Task: estimate the PET-OMAD-S (machine-learned potential) result for Te on the P site (site 2 of 4) in InAl7P4As4 [#6] (substituted fraction x = 1/16).
Answer: substitution energy 0.33 eV

Q: What does r2SCAN meta-GGA give for Ta substituting for Hf in HfRhPtAl [I-4m2] (1 in 8)?
A: The substitution energy is 1.33 eV.

Task: estimate the DFT (PBEsol) result for Fe on the W site in orthorhombic WP2 (substituted fraction x = 1/12).
Answer: substitution energy 0.90 eV

Q: What does WC give for Pt on the Si site in C40 MoSi2 (substituted fraction x = 1/18) (remark: doubtful: it includes the strain energy of another functional's geometry)?
A: The substitution energy is 0.89 eV.

Q: What does HSE06 hybrid DFT give for Cl on the H site (site 1 of 3) in FrRb4H5 [#71] (substituted fraction x = 1/15)?
A: The substitution energy is -3.63 eV.

Task: estimate the r2SCAN meta-GGA result for Cd on the Ag site (site 3 of 3) in Ag6Zn6Sn [#12] (substituted fraction x = 1/12) (remark: doubtful: the cells may differ in a second way, such as a distortion that only some of them made, so their differences needn't come from the stated change).
Answer: substitution energy -0.06 eV

Task: estimate the HSE06 hybrid DFT result for Ga substituting for Zn (site 2 of 3) in La2Zn4Al3Si [C222] (1 in 12).
Answer: substitution energy -0.31 eV

Task: estimate the r2SCAN-L result for Na on the Ta site (6-fold site) in TaN [#189] (substituted fraction x = 1/18) (remark: doubtful: it includes the strain energy of another functional's geometry).
Answer: substitution energy 2.52 eV